DFT results

Crystal & Symmetry & Case & Method & Remark & Result \\
\hline
a-Si$_3$N$_4$ surface at coverages of 4.3 nm⁻² for NH$_2$ and 4.3 nm⁻² for NH & - & etch step (*N)2(*NH)Si(NH2) + H2O(g) → (*N)(*NH)Si(NH2)(OH) + *NH (H2O breaking the Si-N back bond (to *N)), initial d(Si-N) = 1.71, 1.71, 1.81, 1.85 Å at the reacting Si, 1.85 Å bond broken, cell area 1.16 nm² & transition-state theory on HSE06-D3(BJ)//r2SCAN+rVV10 & r2SCAN+rVV10 missed its lab check on barriers; a higher saddle may lie on the way; its edge-sharing tetrahedra may be unusually reactive; one patch of a glass that a learned potential made; one site of one small amorphous model; the surface is metastable, as it has a lower form & log10 of the forward rate per vacant site (s⁻¹) from the gas at a reactant partial pressure of 1 Torr and 25 °C -15.0; log10 of the forward rate per vacant site (s⁻¹) from the gas at a reactant partial pressure of 1 Torr and 250 °C -8.0; log10 of the forward rate per vacant site (s⁻¹) from the gas at a reactant partial pressure of 1 Torr and 600 °C -4.3; log10(k/s⁻¹) for barrier crossing from the adsorbed state at 25 °C -14.7; log10(k/s⁻¹) for barrier crossing from the adsorbed state at 250 °C -3.3; log10(k/s⁻¹) for barrier crossing from the adsorbed state at 600 °C 2.6 \\
free pair of neutral boron and lanthanum atoms & - & lowest state found, classical two-body scattering using the repulsive portion of V(R), COM collision energy & scalar-relativistic CCSD(T) & not checked against measurements & momentum transfer cross-section σ$_{mt}$ at a collision energy of 100 eV 2.88 Å²; momentum transfer cross-section σ$_{mt}$ at a collision energy of 300 eV 1.59 Å² \\
W(CO)$_4$(N$_2$)⁻(g) → W(CO)$_3$(N$_2$)⁻(g) + CO(g) & - & - & ωB97M-V//ωB97X-D3(BJ) & not checked against measurements & energy change on dissociation at 0 K 1.97 eV \\
methylated amorphous SiO$_2$ with 2.8 × 10¹⁴ Si-CH$_3$/cm² and 1.4 × 10¹⁴ OH/cm² (SiOCH model) & - & reaction [C5H9N2]* + RuO4 → [C5H9N2]O2RuO2* at a full inhibitor layer of 1,3-dimethylimidazol-2-ylidene (bound by IMe + H* → C5H9N2*; 0.7 per nm²), cell footprint 1.45 nm², gas pressure set to 10 Pa & transition-state theory on r2SCAN+rVV10 & not checked against measurements; a product has no bond to the surface, and might desorb; an unconfirmed saddle; one patch of a glass that a learned potential made; the slab may have a lower form; with estimated vibrations & log10 of the back-reaction rate constant in s⁻¹ at 250 °C 0.6 \\
RuCl₂(CO) on Ru(0001) & - & - & rev-vdW-DF2 & some starts fell apart, so it may be short-lived & d$_{min}$(Ru_ads-Ru_surf) 2.49 Å; smallest bond length between C of the adsorbate and Ru of the surface 2.21 Å; smallest bond length between O of the adsorbate and Ru of the surface 2.25 Å; smallest bond length between Cl of the adsorbate and Ru of the surface 2.46 Å; ruthenium–carbon bond length in the adsorbate 1.93 Å; carbon–oxygen bond length in the adsorbate 1.25 Å \\
V_N near the Si$_3$N$_4$/GaN interface on the polar faces of GaN & - & Ga-face (0001) GaN/a-Si$_3$N$_4$ interface 1, site 5.1 Å into the Si$_3$N$_4$, bonded to 3 Si, E$_F$ = E$_{VBM}$ of GaN, μ from N$_2$ molecules & HISS & one site in one model; includes a wider rearrangement of the stack; not checked against measurements & defect formation energy E$_f$ for q = +1 -3.44 eV; defect formation energy E$_f$ for q = 0 -0.67 eV; defect formation energy E$_f$ for q = -1 2.71 eV \\
Al$_3$Sc & Pm$\bar{3}$m & Cr on the Al site (CrAl) & PBEsol & not checked against measurements & formation energy relative to the most stable Cr site in the extreme Al-rich limit, where a native defect has zero formation energy 1.53 eV; formation energy relative to the most stable Cr site in the extreme Sc-rich limit, where a native defect has zero formation energy 0.00 eV; relative formation energy of Cr (most stable site = 0) at chemical potentials midway between the two limits 0.00 eV \\
the reaction CH3CH(CH3)NC(CH2)NCH(CH3)CH3* → CH3CH(CH3)NC(CH2)NC(CH3)CH3* + H* on Ni/Si-terminated NiSi(111) & - & - & r2SCAN+rVV10//rev-vdW-DF2 & not checked against measurements & reaction energy with each species adsorbed separately -0.17 eV \\
Br/Pt(111) with 11.2 Br atoms nm⁻² adsorbed on the originally clean surface & - & simulation cell with a 0.80 nm² cross-section parallel to the surface & r2SCAN+rVV10 & a rebuilt layer, which a real surface needn't reach; r2SCAN+rVV10's magnetism here may be an artefact & average Bader charge, before surface modification, on surface Pt atoms that receive 1 added Br -0.05 e; avg. Bader partial charge, surface Pt carrying 1 added Br, after modification 0.08 e; average backbond length to Pt before the modification for surface Pt bound to 1 of the added Br (intact backbonds only) 2.783 Å; mean Pt–Pt back-bond length after modification, intact back bonds of surface Pt bonded to 1 added Br 2.777 Å \\
unsupported (011) nanosheet comprising 8 cationic layers of orthorhombic Pca21-ZrO$_2$ & - & polar axis along c, under -3% biaxial strain, 1 OH⁻ adsorbed on the positive surface and 1 H⁺ on the negative surface per 36 Å² cell & HSE06 on r2SCAN+rVV10 geometries & not checked against measurements & ΔE$_{bulk}$ of the parent crystal at the same strain vs. the strain-free m-phase (P21/c) 129.7 meV per cation \\
monoclinic HfO2 & P21/c & N on O's site next to interstitial H, charge +2, at a 3-fold site of O, C1 symmetry, local vibrational mode: the 3rd highest of 3, mainly a stretch of O-N & r2SCAN & - & mode kinetic energy fraction on the defect N 0.49; mode kinetic energy fraction on O at 1.49 Å from the defect's N 0.37; mode kinetic energy fraction on the defect H 0.11 \\
CH3NC adsorbed on Cu(111) & - & - & rev-vdW-DF2 & this method missed its lab check & ΔE$_f$ (vs. CH$_4$(g), NH$_3$(g), H$_2$(g)) 3.18 eV \\
wurtzite Ga$_{0.75}$Sc$_{0.25}$N containing 8.33 at.% lanthanum relative to total cations & - & zero external stress, single Ga$_{32}$Sc$_{12}$La$_4$N$_{48}$ SQS cell, lowest-lying free (unconstrained) switching path found, 48-f.u. cell & r2SCAN+rVV10 & - & transition-state volume per cation 25.83 Å³; c/a at the transition state 1.573; calculated band gap (at the transition state) 1.95 eV \\
free pair of neutral lithium and iodine atoms & - & lowest state found, classical two-body scattering using the repulsive portion of V(R), COM collision energy & scalar-relativistic PBE0 & not checked against measurements & momentum transfer cross-section σ$_{mt}$ at a collision energy of 100 eV 2.35 Å²; momentum transfer cross-section σ$_{mt}$ at a collision energy of 300 eV 1.23 Å²; momentum transfer cross-section σ$_{mt}$ at a collision energy of 1000 eV 0.512 Å²; momentum transfer cross-section σ$_{mt}$ at a collision energy of 3000 eV 0.203 Å² \\
Al(C2H5)2(hfac) adsorbed on Al-terminated θ-CuAl2(001) & - & hfac: hexafluoroacetylacetonate & detailed balance with unit sticking on rev-vdW-DF2 & this method missed its lab check on binding energies & log10 of the desorption rate constant in s⁻¹ at 200 °C -6.8; log10 of the desorption rate constant in s⁻¹ at 300 °C -2.1; log10 of the desorption rate constant in s⁻¹ at 400 °C 1.2 \\
single Ta adatom on clean AlN(10$\bar{1}$0) & - & - & r2SCAN+rVV10 & this method missed its lab check on barriers; assumes that the spin changes freely along the path & minimum activation energy for surface diffusion by hopping 0.705 eV; activation energy for surface diffusion by hopping, second-lowest-barrier direction 2.976 eV \\
gaseous MgH⁺ & - & singlet, cation of: magnesium monohydride & ωB97X-D3(BJ) & - & Mg–H interatomic distance 1.649 Å \\
amorphous indium zinc oxide with an atomic In:Zn ratio of 1:2 & - & O atom (neighbours Zn at 1.92 Å (which has 5 O), In at 2.09 Å (6 O), In at 2.14 Å (5 O), Zn at 2.14 Å (5 O); 2.5 Å from the defect) at interstitial H (charge 0; as H on metal; nearest metals Zn at 1.7 Å, In at 2.2 Å, Zn at 2.3 Å, Zn at 2.7 Å and In at 3.2 Å) & r2SCAN & a learned potential made the glass; the structure isn't a minimum in HSE06; this form is never the stable one in HSE06 & isotropic ¹⁷O hyperfine constant a$_{iso}$ -8.9 MHz; ¹⁷O hyperfine tensor eigenvalue closest to zero 6.1 MHz; ¹⁷O hyperfine coupling A$_{yy}$ (intermediate-magnitude principal value) 6.1 MHz; largest-magnitude principal value of the ¹⁷O hyperfine tensor -39.0 MHz \\
unsupported ultrathin film of rutile-phase TiO$_2$ (P42/mnm) consisting of 5 cation planes parallel to (001) & - & uncovered surfaces & one-shot HSE06 on r2SCAN+rVV10 orbitals and geometries & not checked against measurements & surface formation energy (mean of both faces) 1.74 J/m² \\
shorted PbTiO$_3$ FeCAP (P4mm phase, (001) orientation) with SrO-terminated SrRuO$_3$(001) on both sides & - & 13 cation planes thick, ending in TiO2, cubic perovskite SrRuO3 strained to fit the film, abrupt single-domain model, polarity named as it started, planes counted from the interface that the polarization points away from & r2SCAN+rVV10 & not checked against measurements; the film lost most of its polarization as it relaxed & layer-projected DOS at the Fermi energy, cation layer 7 1.3e-06 per eV per cation; layer-projected DOS at the Fermi energy, cation layer 8 8.1e-07 per eV per cation; layer-projected DOS at the Fermi energy, cation layer 9 2.6e-05 per eV per cation; layer-projected DOS at the Fermi energy, cation layer 10 3.9e-05 per eV per cation; layer-projected DOS at the Fermi energy, cation layer 11 0.00031 per eV per cation; layer-projected DOS at the Fermi energy, cation layer 12 0.0017 per eV per cation \\
SiIN(C(CH$_3$)(NCH(CH$_3$)$_2$))(CH(CH$_3$)$_2$)(ad) on the (100) face of CoSi ending in a mixed Co–Si layer & - & - & r2SCAN+rVV10//rev-vdW-DF2 & the same calculation in rev-vdW-DF2 missed its lab check; the slab's lower magnetic state isn't used & formation energy with respect to gaseous CH$_4$, NH$_3$, SiH$_4$, HI and H$_2$ 3.76 eV \\
bixbyite In$_2$O$_3$ & - & Mn$_{i}$ migration, path: the lowest for long-range travel, charge +2 & r2SCAN & the supercell may bias an open shell's anisotropy; not checked against measurements & strain derivative of the migration barrier for biaxial strain in the (001) plane (tensile positive), minimum over orientations -115 meV/%; highest slope of migration energy vs. tensile biaxial strain in the (001) plane among hop orientations -10 meV/%; lower limit over orientations of the slope of hopping barrier versus tensile strain, uniaxial loading along [110] -85 meV/%; (∂E$_m$/∂ε)_max over orientations, uniaxial stress along [110], tension positive 47 meV/% \\
pristine Mo(110) & - & C atom (bonded to H and 2 N) of intact adsorbed 1,2,4-triazole, coverage 0.89 × 10¹⁴ cm⁻² & PBEsol ΔSCF on r2SCAN+rVV10 geometries & not checked against measurements & core-level C 1s binding-energy shift (relative to C bonded to H and 2 N in gaseous triazole, 1.32 and 1.36 Å from its heavy neighbours, after adding the adsorbate-free surface's work function) -1.57 eV \\
melt-quenched amorphous InGaZnO$_4$ (quench rate 270 K/ps) & - & Ga atom (bonded to 5 O at 1.85 to 2.03 Å) (the higher in coupling of 2 such), melt-quench model no. 3, without defects & r2SCAN & such values missed their lab check; a learned potential made the glass; the sign means little, as η is near 1 & nuclear quadrupole coupling constant C_Q of ⁷¹Ga 11.6 MHz; quadrupolar asymmetry 1 \\